Computed values

formula & symmetry & system & theory & electron effective mass m* [m0] \\
\hline
triclinic C6H16O14 & P-1, No. 2 & P = 4 GPa & DFT (r2SCAN) & 0.68 \\